r2SCAN+rVV10 predicts that a 2D Ga<sub>2</sub>Se<sub>3</sub> monolayer of the α-In<sub>2</sub>Se<sub>3</sub> structure type (at -2% biaxial strain, in a form with sixfold metals and the middle anion moved along a lattice vector, on the polar form's lattice) (remark: not checked against measurements) has a total energy referenced to the polar state of 70.15 meV per 5-atom cell.

ωB97M-V//ωB97X-D3(BJ) gives gaseous SeEtF (name: ethylfluoroselenium) a positive-ion energy change on relaxing from the neutral's geometry of -0.11 eV.

r2SCAN on r2SCAN+rVV10 geometries gives a surface Si atom (bonded to 4 Ni and Si, and to Cl of the adsorbate; level with the adsorbate-free surface's top heavy atom; one of 3 alike) beside reacted GeCl4 (split into Cl3Ge (on Ni and Si) and Cl (on Si)) on bare NiSi(010), in the setting Pnma, whose b is the shortest axis (coverage 0.89 per nm²) (remark: the thin slab distorts; the surface is metastable, as it has a lower form; other products may be lower) a Bader effective charge of silicon in the ground state of 0.75 e, a Bader charge on Si in the core-hole state, including the charge of the hole of -0.02 e and a range (max − min) of Si 2p3/2 shifts over like atoms in the initial-state approximation of 0.07 eV.

ωB97X-D3(BJ) gives gaseous Sn(nBu)Cl3⁻ (doublet, anion of: butyltrichlorotin) a ZPVE of 3.407 eV.